1. ordered SrPdMnSi1.5Ge0.5 (C2): optB86b-vdW (remark: doubtful: it includes the strain energy of another functional's geometry) SrPdMnGe2–SrPdMnSi2 mixing energy (I-4m2 endmembers as reference) 0.444 meV/atom